Computed values

Within DFT-HSE06, NbTaMo<sub>7</sub> (space group #42) is found to have a volume of 16 Å³/atom. Within rev-vdW-DF2, the (010) surface of RbHg2InTe4 (space group I222) (8.8 Å film) (remark: doubtful: it includes the strain energy of another functional's geometry) is found to have a surface energy of 0.2 J/m2. A neutral vacancy on the Ta sublattice (3-fold site) in Ta<sub>3</sub>Mo<sub>3</sub>Al<sub>2</sub>C<sub>4</sub> (space group #164) (48-atom cell, from the pure elements) was studied in r2SCAN+SOC, where its formation energy equals 3.0 eV. Within DFT-HSE06, a (100) film of InSnBi (about 9 Å thick, with Hg for the outermost In) is found to have a density of states within about 0.2 eV of the Fermi level of 0.389 states/eV per atom. Within rMS-RPBEl, a neutral In antisite on the Pd site (site 1 of 3) in Mg<sub>4</sub>Pd<sub>3</sub>In (space group #123) (32-atom cell, from the pure elements) (remark: doubtful: it includes the strain energy of another functional's geometry) is found to have a formation energy of 1.4 eV. Within HSE06+D3(BJ), a sheet of SbSeCl (space group P3m1) (1 layer) is found to have a theoretical band gap of 2.0 eV. Within PBEsol+U, a CaPuO<sub>4</sub>(11-20) slab (space group #166) (5.8 Å film) is found to have a net magnetic moment of 0.3 μB/atom. Within vdW-DF2, a (110) slab of TiTe<sub>4</sub> (about 14 Å thick, with Se for the outermost Te) is found to have a density of states within about 0.2 eV of the Fermi level of 0.342 states/eV per atom. The (100) surface of FeSO4 (space group Pmn21) (8.9 Å film) was studied in DFT-HSE06 (remark: not the ground state), where its surface energy equals 0.4 J/m2. Ta<sub>2</sub>Pt<sub>4</sub>Ni<sub>3</sub> (space group #12) was studied in DFT-PBEsol, where its density of states within about 0.2 eV of the Fermi level equals 0.758 states/eV per atom, its shear modulus (Hill average) equals 104.6 GPa, its Young's modulus (Hill average) equals 278.1 GPa, its Poisson's ratio (Hill average) equals 0.329, its longitudinal speed of sound in a polycrystal equals 4.840 km/s and its transverse speed of sound in a polycrystal equals 2.444 km/s. As on the S site (site 1 of 3) in BaLaCuS<sub>3</sub> (space group #62) (1 in 24) was studied in DFT-r2SCAN, where its lattice constant a equals 11.41 Å, its lattice constant b equals 4.247 Å, its lattice constant c equals 11.85 Å, its mean distance from the doped site to its nearest neighbour equals 2.433 Å and its change in volume per atom equals 0.647 %. a BeCd<sub>3</sub>S<sub>2</sub>Te<sub>2</sub>(11-20) slab (space group #160) (10.5 Å film) was studied in DFT-HSE06, where its theoretical band gap equals 2.1 eV. Within r2SCAN+SOC, VTeSe<sub>4</sub> (space group #12) is found to have a net magnetic moment of 0.2 μB/atom. Bi4SiGeO10 (space group Cm) was studied in mTASK, where its mean electron effective mass equals 0.47 m_e. A neutral vacancy on the Si sublattice (next to 1 Ge and 3 Sn) in ordered Sn<sub>0.2</sub>Ge<sub>0.2</sub>Si<sub>0.6</sub> (space group #12) (30-atom cell) was studied in DFT-r2SCAN, where its density of states within about 0.4 eV of the Fermi level equals 0.186 states/eV per atom. A (11-20) slab of FrLuSe<sub>2</sub> (about 8 Å thick (on the ordered crystal's own axes), with Tl for the outermost Fr) was studied in DFT-r2SCAN, where its theoretical smallest direct gap equals 1.868 eV. Sr<sub>3</sub>InAlSi<sub>2</sub> (space group #44) was studied in HSE12s, where its density of states within about 0.2 eV of the Fermi level equals 0.245 states/eV per atom. As on the Ge site (site 3 of 5) in SnGe<sub>5</sub>Si<sub>8</sub> (space group #44) (1 in 10) was studied in DFT-HSE06, where its theoretical gap between filled and empty levels equals 0.000 eV. Within DFT-PBEsol, Si6CSn4Ge (space group P1) is found to have a formation energy of 0.2 eV/atom. HfZrIrCo (space group F-43m) was studied in DFT-r2SCAN (remark: not the ground state), where its lattice constant a equals 6.491 Å, its density equals 12.65 g/cm³, its mean distance to the nearest neighbour equals 2.811 Å and its mean distance from Co to its 8 nearest neighbours equals 2.811 Å. Within DFT-HSE06, FeAlGe (space group P42/mmc) is found to have a formation energy of 0.3 eV/atom. Within rVV10, Ca on the vanadium site (5-fold site) in V<sub>2</sub>O<sub>5</sub> (space group #2) (1 in 8) (remark: doubtful: the moment doesn't fit the electron count, so bands are partly filled on this k-mesh) is found to have a net spin moment of the cell of 1.899 μB and a largest spin moment on one atom of 1.056 μB. Si on the As site (site 3 of 4) in Hf<sub>2</sub>Zr<sub>2</sub>Ni<sub>3</sub>As<sub>8</sub> (space group #115) (12.5% Si) was studied in DFT-r2SCAN, where its density of states within about 0.4 eV of the Fermi level equals 0.468 states/eV per atom. A neutral vacancy on the Hf sublattice (7-fold site) in Hf<sub>2</sub>Te<sub>3</sub> (space group #148) (30-atom cell, Te-rich) was studied in DFT-HSE06 (remark: doubtful: it includes the strain energy of another functional's geometry), where its formation energy equals -1.1 eV.